Formula & Symmetry & Theory & Spin polarisation of the current, negative for the minority spin [%] \\
\hline
Sc4Ta3N5 & P-3m1 & r2SCAN & 0.0 \\
TcZr2H6 & I4/mmm, No. 139 & r2SCAN & 0.0 \\
LaNi2Ga2 & I4/mmm & r2SCAN & 0.0 \\
Hf2IrGe & Pmc21 & r2SCAN & 0.0 \\
Ni17Y2 & R-3m, No. 166 & r2SCAN & 53 \\
hexagonal barium cobaltite & - & r2SCAN & -100 \\
Co4KO8 & I4/m, No. 87 & r2SCAN & 0.0 \\
bcc calcium & - & r2SCAN & 0.0 \\
RhCo & Pm-3m, No. 221 & r2SCAN & -3 \\
Sm3PbN & Pm-3m & r2SCAN & 0.0 \\
Pt4Y3Si4 & Immm, No. 71 & r2SCAN & 0.0 \\
blue gold (In2Au) & - & r2SCAN & 0.0 \\